gaseous MnI(CO)4 (name: tetracarbonyliodomanganese) was studied in ωB97X-D3(BJ), where its largest C-Mn-I angle equals 135 degrees.